| compound | case | theory | mean length of the Ru–O bonds joining the added atoms to the substrate [Å] | mean length of the Si–O bonds joining the added atoms to the substrate [Å] |
|---|---|---|---|---|
| CsCl-type RuSi(110) with 8.3 O atoms per nm², deposited at random and annealed | mean of 2 samples, 96 Å² surface cell | DFT-r2SCAN | 2.25 | 1.73 |